Simulation summary

According to r2SCAN, the (11-22) surface of Sc2Zr3Si3 in P63/mcm has a work function φ of 3.55 eV.
At the r2SCAN level, the MgPdSe (100) surface in F-43m, #216 shows a work function φ of 3.99 eV.
According to r2SCAN, the Mo3NiPt2 (301) surface in P21/m, #11 (no spin) has a work function φ of 4.72 eV.
According to r2SCAN+rVV10, the BaScPt3 (0001) surface in P-3m1, #164 has a work function φ of 2.35 eV.
At the r2SCAN level, the Pt4Ge (110) surface in Cmmm, #65 shows a work function φ of 5.05 eV.
According to r2SCAN, the V4ZnSi7 (22-1) surface in C2/c, #15 has a work function φ of 4.53 eV.
According to r2SCAN, the (31-1) surface of Co5Ir2 in C2/m has a work function φ of 5.16 eV.
According to r2SCAN, the (111) surface of ZrAlSi in Cmcm has a work function φ of 4.06 eV.